We ran DFT-HSE06 on Al-site Ru in rhombohedral perovskite LaAlO₃ (chemical potentials referenced to the elemental phases) (remark: a hybrid suits this metal reservoir poorly; not checked against measurements) and found that its E_form (E_F at midgap) is 6.16 eV, its equilibrium charge state for a mid-gap Fermi level is 0.00 e, its E_form at the VBM (q = +2) is 1.84 eV, its E_form at the VBM (q = +1) is 3.58 eV, its E_form at the VBM (q = 0) is 6.16 eV and its E_form at the VBM (q = -1) is 9.55 eV.

We ran r2SCAN-D4//ωB97X-D3(BJ) on the gas-phase dissociative electron attachment e⁻ + SnCl3(NEtMe) → SnCl2(NEtMe)⁻ + Cl (remark: not checked against measurements) and found that its thermochemical threshold at 0 K is 0.25 eV.

When (Mg, Ti)-codoped w-AlN with Mg on 4.17% and Ti on 4.17% of cation sites (zero stress, single Al₄₄Mg₂Ti₂N₄₈ SQS, lowest-energy unconstrained switching path found, 48 f.u. reversed) is calculated with r2SCAN+rVV10 (remark: not checked against measurements), the energy barrier for polarization reversal is 88.2 meV per formula unit.

We ran HSE06 on r2SCAN geometries on an O atom (bonded to 1 In and 2 Zn; 2.92 Å from the defect) at an O vacancy holding one H (charge -1; as H on metal; the missing O was bonded to 1 Ga and 3 Zn; nearest metals Zn at 1.7 Å, Zn at 1.8 Å, Zn at 2.3 Å, Ga at 2.8 Å and In at 3.5 Å) in amorphous In-Ga-Zn oxide (In:Ga:Zn = 1:2:1) (remark: such values missed their lab check; a learned potential made the glass; metals trap two of the electrons, and in HSE06 such forms are almost never as stable as charge +1) and found that its ¹⁷O quadrupole coupling constant (C_Q) is 3.97 MHz.

We ran r2SCAN+rVV10 on the 180° domain wall on the (110) plane in tetragonal KNbO₃ (in-plane strain η_1 = η_2 = -1% (Voigt), polar axis along 3) and found that its l_av(K), domain interior is 2.826 Å, its l_av(Nb), domain interior is 2.003 Å, its K mean bond length (domain wall) is 2.825 Å, its Nb mean bond length (domain wall) is 2.003 Å, its average K bond length at the saddle point of domain-wall motion is 2.826 Å and its average Nb bond length at the saddle point of domain-wall motion is 2.001 Å.

We ran ωB97M-V//ωB97X-D3(BJ) on the gas-phase ligand exchange Co(tmeda)Cl2 + Si2H6 → CoH(tmeda)Cl + SiH3SiH2Cl (tmeda: tetramethylethylenediamine) (remark: not checked against measurements) and found that its H(TS) − H(separated reactants) at 298 K on the quartet path is 96.1 kJ mol⁻¹.

We ran DFT-r2SCAN on an In atom (neighbours O at 2.06, 2.10, 2.12, 2.14 and 2.21 Å; nearest metal Ga at 3.08 Å; 5.08 Å from the defect) at an O vacancy (charge +1; the missing O was bonded to 1 In, 1 Ga and 2 Zn; nearest metals Ga at 1.7 Å, In at 2.4 Å, Zn at 2.4 Å, Zn at 2.9 Å and Zn at 3.4 Å) in amorphous InGaZnO₄ cooled from the melt at 270 K/ps (remark: not checked against measurements; a learned potential made the glass; the structure isn't a minimum in HSE06; this method's Ga and In couplings were 30 to 70% too small in two measured radicals; the isotropic part lacks core polarization; this form is never the stable one in HSE06) and found that its ¹¹⁵In isotropic hyperfine coupling constant is 66.1 MHz, its smallest-magnitude eigenvalue of the In-115 hyperfine matrix is 64.6 MHz, its intermediate-magnitude principal value of the ¹¹⁵In hyperfine tensor is 65.0 MHz and its ¹¹⁵In hyperfine interaction along the principal axis of strongest coupling is 68.8 MHz.

We ran r2SCAN+rVV10 on one triplet O2 molecule in organosilicate glass (SiCOH) with CH3/Si = 2/3 (Si₂₇C₁₈O₄₅H₅₄ model) (energetically preferred site in one glass model, centered 2.82 Å from the nearest atom of the unperturbed network, closest approach O–H at 2.61 Å) (remark: not checked against measurements; the glass is a bond-switching model; the search can miss sites where the gas takes an electron or reacts) and found that its gas insertion energy E_ins (w.r.t. the free gas, negative for binding) is -0.29 eV and its ZPE correction to the solution energy is 0.02 eV.